Ba8NiPd2 (C2/m) was studied in r2SCAN+rVV10, where its Ni local moment equals 0.06 Bohr magnetons.
Co1 La3 Si3 (P-1) was studied in r²SCAN, where its ⟨V$_{Bader}$⟩(La) equals 24.7 Å³, its ⟨V$_{Bader}$⟩(Co) equals 16.6 Å³ and its ⟨V$_{Bader}$⟩(Si) equals 24.0 Å³.
La1 Mg5 Y4 (P4/mmm) was studied in r²SCAN, where its magnetic moment per atom equals 0.02 Bohr magnetons per atom.
Au2 Ni1 Sn2 (I4$_1$/amd) was studied in r²SCAN, where its electric field gradient V$_{zz}$ at Ni equals 1.15 ×10²¹ V/m², its quadrupole asymmetry parameter for nickel equals 0.00, its magnitude of C$_Q$(Ni) equals 4.50 MHz, its highest ν$_{NQR}$(Ni) equals 2.25 MHz, its electric field gradient V$_{zz}$ at Sn equals -19.7 ×10²¹ V/m² and its quadrupole asymmetry parameter for tin equals 0.24.
Within r²SCAN, MnPd9Ga2 (P4/mmm) (remark: metallic, and in good metals electrons carry most of the heat) is found to have a Pugh's ratio B/G of 3.81, a speed of longitudinal sound waves of 4.62 km/s, a shear-wave speed c$_s$ of 2.04 km/s, a Debye-averaged speed of sound of 2.30 km/s, a θ$_{Debye}$ of 279 K and a κ$_L$,min of 0.81 W m-1 K-1.
FeICl5 (C2/c) was studied in r2SCAN+U+rVV10, where its Fe local moment equals 3.85 Bohr magnetons and its I local moment equals -0.31 Bohr magnetons.
Within r2SCAN+rVV10, NaCaBi (P-62m) is found to have an enthalpy of formation of -0.84 eV atom⁻¹.
Within r²SCAN, Ga4 Ir3 La2 Pd1 (P-4m2) is found to have an unscreened Drude plasma frequency ħω_p of 3.80 eV, a minimum unscreened plasma energy over polarizations of 2.70 eV, a lowest volume plasmon energy E$_p$ of 13.38 eV, a solar absorptance α$_s$ (opaque) of 40 %, a VLT (10 nm film) of 24 % and a bandwidth of hyperbolic dispersion of 0.00 eV.
Within r2SCAN + spin-orbit coupling, Ba2AlTeO6 (R-3m) is found to have a r2SCAN E$_g$ w/ SOC of 2.76 eV.
Mg2 Na3 Np1 S6 (C2/m) was studied in r2SCAN shifted to the HSE06 gap, where its refractive index in the long-wavelength limit equals 2.29, its ε$_{inf}$ equals 5.22, its n(589 nm) equals 2.48, its static electronic birefringence equals 0.164, its birefringence (λ = 589 nm) equals 0.253 and its photon energy at which the direct absorption coefficient reaches 1 μm⁻¹ equals 2.46 eV.
Bi1 Ge1 La2 (Cmcm) was studied in r2SCAN+rVV10, where its occupied Ge 4p band centre relative to E$_F$ equals -2.06 eV, its Bi 6s orbital occupancy per atom equals 1.5, its occupied Bi 6s band centre relative to E$_F$ equals -10.50 eV, its Bi 6p orbital occupancy per atom equals 3.6 and its occupied Bi 6p band centre relative to E$_F$ equals -2.00 eV.
Ga2 Ir4 Sr3 (C2/m) was studied in r²SCAN, where its unscreened Drude plasma frequency ħω_p equals 2.27 eV, its minimum unscreened plasma energy over polarizations equals 1.30 eV, its lowest volume plasmon energy E$_p$ equals 11.92 eV, its solar absorptance α$_s$ (opaque) equals 52 %, its VLT (10 nm film) equals 31 % and its bandwidth of hyperbolic dispersion equals 0.00 eV.
Br8 Ga2 K1 Na1 (R-3) was studied in r2SCAN+rVV10, where its effective mass of conduction electrons within the a–b plane equals 0.43 m_e and its electron mass parallel to the c-axis equals 0.64 m_e.
Ga2 In9 Sr3 (Immm) was studied in r²SCAN, where its volume-normalized absorption cross section of a small nanosphere in water (400–700 nm) equals 12 μm²/μm³ and its volume-normalized absorption cross section of a small nanosphere in water (700–1350 nm) equals 3.7 μm²/μm³.
Within r²SCAN, Sc1 Sn1 Y1 (P4/nmm) is found to have an electric field gradient V$_{zz}$ at Y of -4.07 ×10²¹ V/m², a quadrupole asymmetry parameter for yttrium of 0.00, an electric field gradient V$_{zz}$ at Sc of -1.96 ×10²¹ V/m², a quadrupole asymmetry parameter for scandium of 0.00, a magnitude of C$_Q$(Sc) of 10.4 MHz and a highest ν$_{NQR}$(Sc) of 2.23 MHz.
Within r2SCAN+U, Bi1 Cr2 Cu1 O8 (I-4m2) is found to have a magnitude of C$_Q$(Cu) of 1.74 MHz and a highest ν$_{NQR}$(Cu) of 0.870 MHz.